First-principles data

Within r²SCAN, the oxygen vacancy paired with aluminum substituting for silicon (V_O–Al_Si) in alpha-quartz silica (P3221) (C1 geometry, q = +1) is found to have an average distance between the defect Al atom and 3 neighboring O atoms of 1.676 Å and a net integrated spin magnetization of 0 μB.

Aluminum substituting for gallium (Al_Ga) in IGZO (InGaZnO4) (P2/m) (Ga/Zn row ordering, q = 0, point group Cs) was studied in PBEsol at r²SCAN's lattice, where its average distance between the defect Al atom and 3 neighboring O atoms equals 1.827 Å.